Within r2SCAN+rVV10, the (001) surface of ZnCr2F12 [P-1] is found to have a VBM depth below vacuum of 9.02 eV. The (10-10) face of CdLiSb [P63mc, no. 186] was studied in DFT (r2SCAN), where its VBM depth below vacuum equals 3.89 eV. Experimentally, GaAs (F-43m) has an ionisation energy of 5.5 eV (photoemission threshold). The (10-10) surface of wurtzite GaAs [P63mc] was studied in DFT (r2SCAN), where its VBM depth below vacuum equals 5.09 eV. Within DFT (r2SCAN), the (11-20) face of RuSr3NaO6 [R-3c, no. 167] is found to have a VBM depth below vacuum of 3.23 eV. The (0001) surface of Li4SrP2 [R-3m] was studied in DFT (r2SCAN), where its VBM depth below vacuum equals 3.37 eV. The (10-10) face of SrLiP [P63/mmc, no. 194] was studied in DFT (r2SCAN), where its VBM depth below vacuum equals 3.18 eV. Within r2SCAN+rVV10, the (11-20) face of MnCdTe2 [R3m, no. 160] is found to have a VBM depth below vacuum of 5.69 eV. Within DFT (r2SCAN), the (21-31) face of β-tellurium(VI) oxide is found to have a VBM depth below vacuum of 6.33 eV. The (21-34) face of ScLa3O6 [R-3, no. 148] was studied in DFT (r2SCAN), where its VBM depth below vacuum equals 4.30 eV. Experiment gives the (110) surface of InP (F-43m) an ionisation energy of 5.69 eV (zincblende, (110) face, 300 K, photoemission). The (110) face of zinc blende indium monophosphide was studied in DFT (r2SCAN), where its VBM depth below vacuum equals 5.40 eV. Within r2SCAN+U, the (010) surface of wolframite-type MnMoO4 [P2/c] is found to have a VBM depth below vacuum of 6.06 eV. The (001) face of CNS2F5 [P-1, no. 2] was studied in r2SCAN+rVV10, where its VBM depth below vacuum equals 7.28 eV. The (010) face of SnZnAsP [Cc, no. 9] was studied in r2SCAN+rVV10, where its VBM depth below vacuum equals 5.22 eV. The (110) surface of CaPbSe2 [P4/mmm] was studied in r2SCAN+rVV10, where its VBM depth below vacuum equals 4.38 eV. Within DFT (r2SCAN), the (112) face of ordered Ba0.5Ca0.5Te2 [P4/nbm, no. 125] is found to have a VBM depth below vacuum of 4.16 eV. The (110) surface of NiSiO3 [C2/c] was studied in r2SCAN+U, where its VBM depth below vacuum equals 7.29 eV. Within DFT (r2SCAN), the (010) face of CoBaF4 [Cmc21, no. 36] is found to have a VBM depth below vacuum of 5.15 eV. Within DFT (r2SCAN), the (001) surface of scheelite SrWO4 [I41/a] is found to have a VBM depth below vacuum of 7.52 eV. Within DFT (r2SCAN), the (110) face of triboron silicide (SiB3) [Imma, no. 74] is found to have a VBM depth below vacuum of 5.05 eV. The (001) face of Hf3Ra4O10 [I4/mmm, no. 139] was studied in DFT (r2SCAN), where its VBM depth below vacuum equals 3.60 eV. Within DFT (r2SCAN), the (101) face of Li2Cs2GeO4 [P-1, no. 2] is found to have a VBM depth below vacuum of 3.80 eV. The (110) face of zinc blende magnesium selenide was studied in DFT (r2SCAN), where its VBM depth below vacuum equals 6.45 eV. Within DFT (r2SCAN), the (111) face of tricalcium dinitride (Ca3N2) [Ia-3, no. 206] is found to have a VBM depth below vacuum of 2.38 eV. Within r2SCAN+rVV10, the (001) face of Bi2Ca4O [I4/mmm, no. 139] is found to have a VBM depth below vacuum of 3.75 eV.